We ran HSEsol on a bromine atom occupying a tellurium lattice site (next to 2 Cu and 2 Zr) in Cu<sub>2</sub>ZrTe<sub>3</sub> in C2/m (1 in every 12 substituted) and found that its density of electronic states g(E) within roughly 0.4 eV on either side of the Fermi level is 0.181 states/eV per atom.